Within r2SCAN meta-GGA, Cu3Au-type Pd3Sn is found to have a shear modulus of 61.8 GPa, an elastic modulus of 165 GPa, a Poisson's ratio ν of 0.34, a calculated density of 11.3 g/cm³, a hydrostatic bulk modulus of 167 GPa and an A^U of 0.24.
Ba3SrY2Sb2O12 [R3] was studied in r2SCAN meta-GGA, where its shear modulus equals 66.4 GPa, its elastic modulus equals 172 GPa, its Poisson's ratio ν equals 0.30, its calculated density equals 6.25 g/cm³, its hydrostatic bulk modulus equals 142 GPa and its A^U equals 0.10.
Within r2SCAN meta-GGA, Cs6NpO6 [R-3] is found to have a shear modulus of 14.1 GPa, an elastic modulus of 35.5 GPa, a Poisson's ratio ν of 0.26, a calculated density of 5.78 g/cm³, a hydrostatic bulk modulus of 24.0 GPa and an A^U of 0.91.
Within r2SCAN meta-GGA, SmTl3 [Pm-3m] is found to have a shear modulus of 20.0 GPa, an elastic modulus of 53.5 GPa, a Poisson's ratio ν of 0.34, a calculated density of 11.7 g/cm³, a hydrostatic bulk modulus of 54.6 GPa and an A^U of 0.16.
CaRuIrAs2 [I-4m2] was studied in r2SCAN meta-GGA, where its shear modulus equals 24.0 GPa, its elastic modulus equals 65.9 GPa, its Poisson's ratio ν equals 0.37, its calculated density equals 8.54 g/cm³, its hydrostatic bulk modulus equals 70.5 GPa and its A^U equals 20.
Within r2SCAN meta-GGA, V11FeB8 [P2/m] is found to have a shear modulus of 213 GPa, an elastic modulus of 504 GPa, a Poisson's ratio ν of 0.18, a calculated density of 6.03 g/cm³, a hydrostatic bulk modulus of 265 GPa and an A^U of 0.08.
Within r2SCAN meta-GGA, SrRhIrP2 [P3221] is found to have a shear modulus of 57.3 GPa, an elastic modulus of 151 GPa, a Poisson's ratio ν of 0.32, a calculated density of 7.99 g/cm³, a hydrostatic bulk modulus of 136 GPa and an A^U of 0.37.
Within r2SCAN meta-GGA, bismuth metaphosphate [P21/c] is found to have a shear modulus of 25.8 GPa, an elastic modulus of 67.8 GPa, a Poisson's ratio ν of 0.32, a calculated density of 4.31 g/cm³, a hydrostatic bulk modulus of 60.5 GPa and an A^U of 2.6.
Within r2SCAN meta-GGA, Sr2Al2Si3 [C2/m] is found to have a shear modulus of 33.2 GPa, an elastic modulus of 82.7 GPa, a Poisson's ratio ν of 0.24, a calculated density of 3.03 g/cm³, a hydrostatic bulk modulus of 53.7 GPa and an A^U of 0.40.
MgScInBr6 [P312] was studied in r2SCAN+rVV10, where its shear modulus equals 7.9 GPa, its elastic modulus equals 21.0 GPa, its Poisson's ratio ν equals 0.32, its calculated density equals 3.86 g/cm³, its hydrostatic bulk modulus equals 17.3 GPa and its A^U equals 2.6.
Within r2SCAN meta-GGA, CuIn2PS2 [I-4m2] is found to have a shear modulus of 28.7 GPa, an elastic modulus of 76.0 GPa, a Poisson's ratio ν of 0.32, a calculated density of 4.73 g/cm³, a hydrostatic bulk modulus of 71.0 GPa and an A^U of 0.91.
HfCrMn [Imma] was studied in r2SCAN meta-GGA, where its shear modulus equals 80.3 GPa, its elastic modulus equals 188 GPa, its Poisson's ratio ν equals 0.17, its calculated density equals 9.96 g/cm³, its hydrostatic bulk modulus equals 95.1 GPa and its A^U equals 0.26.